First-principles data

| crystal | space group | method | bulk modulus [GPa] |
|---|---|---|---|
| rhombohedral CdCr2GeO6 | No. 146 | SevenNet-0 (machine-learned potential) | 174 |
| orthorhombic La2Au2AlInGa4 | No. 25 | DFT (PBEsol) | 88 |
| BaZrTiO5 | C2/c | MACE-MPA-0 (machine-learned potential) | 96 |
| tetragonal ZrV3 | No. 129 | DFT (PBEsol) | 134 |